DFT results

formula  space group  case  theory  lattice parameter a [Å]  c lattice constant [Å]  average bond length at the dopant site (6 nearest neighbors) [Å]  relative change in mean atomic volume [%]
zirconium titanate  I4̄m2, No. 119  Y on the Zr site, substituted fraction x = 1/5  GGA-PBE  3.944  10.34  2.229  2.028